{"compound": "Cs2KInBr4", "space_group": "I4/mmm, No. 139", "method": "HSE06 hybrid DFT", "remark": "doubtful: the cell and its end members may not have kept one structure", "mixing enthalpy with respect to I4/mmm K3InBr4 and I4/mmm Cs3InBr4 [meV atom⁻¹]": 22.60}